Calculated properties

At the LDA+U level, CdCl2-type NiCl2 shows a hole mass (harmonic mean over directions) of 1.282 m_e and a largest spin moment on one atom of 1.640 μB. In experiments on it, the ordered moment is 2.11 μB (CdCl2 type, for Ni).
According to GGA-PBE, InGaO3 (Cm) (+2% uniaxial strain along [010], other dimensions held) has a hole mass (harmonic mean over directions) of 2.250 m_e.
At the r²SCAN level, Rb2LiSbI6 (Fm-3m) shows a hole mass (harmonic mean over directions) of 0.891 m_e.
According to GGA-PBEsol, rhombohedral Al6 Ga1 N7 (R3m) (-1% biaxial strain parallel to (0001)) has a hole mass (harmonic mean over directions) of 0.715 m_e, an energy relative to the unstrained cell of 3.384 meV/atom and a mean in-plane stress, positive in tension of -5.042 GPa.
At the rSCAN level, MgCdIn4O8 (F-43m) (on the lattice of MgCdGa4O8) (remark: doubtful) shows a hole mass (harmonic mean over directions) of 6.327 m_e.
According to r²SCAN, triclinic As2 Ga1 Li3 Mo2 O14 (P-1) (remark: doubtful) has a hole mass (harmonic mean over directions) of 4.055 m_e.
At the GGA-PBE level, rhombohedral In1 Na1 O2 (R-3m) (remark: doubtful) shows a hole mass (harmonic mean over directions) of 1.504 m_e.
According to GGA-PBEsol, monoclinic Mg2 O3 Zn1 (C2/m) (-1% biaxial strain parallel to (001)) has a hole mass (harmonic mean over directions) of 1.436 m_e, an energy relative to the unstrained cell of 2.169 meV/atom and a mean in-plane stress, positive in tension of -3.447 GPa.
According to GGA-PBEsol, GeSiO4 (P21) has a hole mass (harmonic mean over directions) of 2.655 m_e.
At the r²SCAN level, monoclinic Bi2 Br1 Cd2 I1 S4 (Cm) (+3.6% biaxial (001) strain at constant perpendicular cell length) shows a hole mass (harmonic mean over directions) of 0.963 m_e, an energy relative to the unstrained cell of 16.55 meV/atom and a mean in-plane stress, positive in tension of 2.632 GPa.
According to revPBE+D3(BJ), orthorhombic Ag1 Cl6 K4 Na1 (Cmmm) ([010]–[001] shear strain: +1.12%) (remark: doubtful) has a hole mass (harmonic mean over directions) of 1.941 m_e.
At the GGA-PBEsol level, trigonal Ga2 In1 N3 (P3m1) (+2% biaxial strain parallel to (0001)) shows a hole mass (harmonic mean over directions) of 0.285 m_e, an energy relative to the unstrained cell of 9.878 meV/atom and a mean in-plane stress, positive in tension of 6.147 GPa.
At the GGA-PBEsol level, a 2D form of Br2 Cd1 (in the HgBr2 lattice) (remark: doubtful) shows a hole mass (harmonic mean over directions) of 1.416 m_e.
According to GGA-PBEsol, SiGe3O8 (C2) (-2% uniaxial strain along [010]) has a hole mass (harmonic mean over directions) of 2.687 m_e, an energy relative to the unstrained cell of 0.899 meV/atom and a uniaxial stress, positive in tension of -0.701 GPa.
At the GGA-PBE level, monoclinic In1 O7 Sc1 Si2 (C2) shows a hole mass (harmonic mean over directions) of 2.401 m_e, a shear modulus (Hill average) of 65.77 GPa and a Young's modulus (Hill average) of 172.7 GPa.
At the GGA-PBEsol level, orthorhombic Li2 Mn1 O4 Si1 (Fmm2) (remark: doubtful) shows a hole mass (harmonic mean over directions) of 2.914 m_e.